DFT results

tetragonal LiInF<sub>2</sub> (lithium indium fluoride) [P4/mmm, No. 123] / HSE06@PBE / calculated energy gap: 1.4 eV
Pb3ZrTi2O9 [P-3m1] / PBE0 / calculated E<sub>g</sub>^dir: 4.232 eV